First-principles data

Formula & Space group & Case & Method & Result \\
\hline
Rh$_2$NbGa & I4/mmm, No. 139 & (101) surface & r2SCAN & WF 4.65 eV \\
ZrSnO$_4$ & P2/c, No. 13 & - & evGW0 from r²SCAN & evGW0 direct band gap 6.01 eV \\
Nb2B & I4/mcm & - & r²SCAN+rVV10 & bulk elastic modulus 233 GPa \\
GaAlSe$_3$ & Cc, No. 9 & - & r2SCAN & ρ 4.39 g cm⁻³; energy above the lowest-energy combination of other phases 3 meV/atom; crystal binding energy relative to isolated atoms 3.65 eV atom⁻¹ \\